First-principles data

Within DFT-r2SCAN, NaGdCr2O8 in I-4m2 is found to have a 300 K effective density of valence-band states N_V of 3.7e+20 per cm³, a splitting between the top valence band and the next same-spin band of 0.03 eV and an energy spacing ΔE between the α- and β-spin valence-band tops of 0.01 eV.
rhombohedral Li4Sc3NpTe8 in R-3m was studied in r²SCAN+rVV10, where its 300 K effective density of valence-band states N_V equals 3.6e+19 per cm³, its splitting between the top valence band and the next same-spin band equals 0.00 eV and its energy spacing ΔE between the α- and β-spin valence-band tops equals 0.64 eV.